Crystal	Space group	System	Theory	Energy relative to the unstrained cell [meV/atom]	Mean in-plane stress, positive in tension [GPa]
Ta3Pd2	I4/mmm, tetragonal	-1.5% equibiaxial strain in (100)	EAM (force field)	3.045	-1.879